compound & space group & theory & mixing energy relative to CaCO3 and CaSiO3 in the R-3c structure [meV atom⁻¹] \\
\hline
Ca2SiCO6 & R32, no. 155 & PBE+D3 & 26.83 \\